crystal & symmetry & case & functional & result \\
\hline
TaCoNiSi$_3$ & R3m & substitutional aluminum impurity at the silicon site (next to 3 Co and 1 Ni), 1 in 12 & LDA & electronic density of states near the Fermi level (within about 0.4 eV) 0.234 states/eV per atom \\
CaPdAlGe & R3m & - & PBEsol & volume per atom 20 A^3/atom \\
ScBi$_2$S$_4$Cl (010) & C2/m & 5.9 Å film & HISS & IP 6.5 eV \\
CaMg$_2$P$_2$O$_8$ (10$\bar{1}$1) & P$\bar{3}$ & 7.7 Å film & HSE06 & IP 7.7 eV \\
ZrFeGa$_5$ & P4/mmm & - & PBEsol & electronic density of states near the Fermi level (within about 0.4 eV) 0.400 states/eV per atom \\
Pb$_3$S$_2$Se & Immm & - & optPBE-vdW & computed bandgap 0.5 eV \\
MgScAu$_2$ (110) & Fm$\bar{3}$m & 9.3 Å film & r²SCAN & vacuum work function 3.7 eV \\
TiSiC$_2$ & P$\bar{4}$m2 & neutral titanium-on-silicon antisite defect, 32-atom cell & MS2 & computed largest gap near E$_F$ 0.728 eV; computed gap between the highest occupied and lowest unoccupied levels 0.728 eV \\